Calculated properties

- tetragonal Ga4Al2P3Sb3 [P-4m2], ordered P-4m2 structure with 22% unlike-atom pairs: HSE06 (remark: doubtful: it includes the strain energy of another functional's geometry) relative energy taking the P-4m2 atomic ordering with 44% unlike-species pairs as zero -0.957 meV atom⁻¹